Computed values

* YBi2MnO6 (space group P1, #1): r2SCAN+U net magnetic moment μ 0.4 μB per atom
* V4MnSi3 (space group I4/mcm, #140): r2SCAN net magnetic moment μ 0.0 μB per atom
* Nb4CoRh5 (space group P-1, #2): r2SCAN net magnetic moment μ 0.0 μB per atom
* La9Sn3N2 (space group P-3m1): r2SCAN net magnetic moment μ 0.2 μB per atom
* CuTa2O6 (copper(II) tantalate) (space group Imm2, #44): r2SCAN+U net magnetic moment μ 0.0 μB per atom
* Cs3La3PuO8 (space group R-3m): r2SCAN+U net magnetic moment μ 0.3 μB per atom
* UFe2Zn20 (space group Fd-3m, #227): r2SCAN net magnetic moment μ 0.1 μB per atom
* CrPa(AsO4)2 (space group Cm): r2SCAN+U net magnetic moment μ 0.3 μB per atom
* Rb2MnSiSe4 (space group Fddd, #70): r2SCAN+rVV10 net magnetic moment μ 0.0 μB per atom
* Ni2PdGa (space group P4/mmm, #123): r2SCAN net magnetic moment μ 0.2 μB per atom
* CrRu6Ga5 (space group Immm, #71): r2SCAN net magnetic moment μ 0.1 μB per atom
* Cr2Pd9In (space group P4/mmm): r2SCAN net magnetic moment μ 0.0 μB per atom
* Mn3TiO6 (space group P1): r2SCAN+U net magnetic moment μ 1.3 μB per atom
* Fr5PuO6 (space group C2/m): r2SCAN+U net magnetic moment μ 0.1 μB per atom
* NiMn4O8 (space group C2/m, #12): r2SCAN+U net magnetic moment μ 0.9 μB per atom
* Mn3NiRh12 (space group P4/mmm): r2SCAN net magnetic moment μ 0.1 μB per atom
* LaNi5H7 (space group P6_3mc, #186): r2SCAN net magnetic moment μ 0.0 μB per atom
* TiV2Cu (space group P4mm, #99): r2SCAN net magnetic moment μ 0.0 μB per atom
* V15Al (space group Pm-3m, #221): r2SCAN net magnetic moment μ 0.0 μB per atom
* bonattite (CuSO4·3H2O): r2SCAN+U net magnetic moment μ 0.1 μB per atom
* Na2FeSnF6 (space group P1): r2SCAN+U net magnetic moment μ 0.4 μB per atom
* Tl4YNp3S8 (space group R-3m, #166): r2SCAN+rVV10 net magnetic moment μ 0.0 μB per atom
* GdCrPoO6 (space group P-31c, #163): r2SCAN net magnetic moment μ 0.0 μB per atom
* Cs2NaVH6 (space group P-3m1): r2SCAN net magnetic moment μ 0.0 μB per atom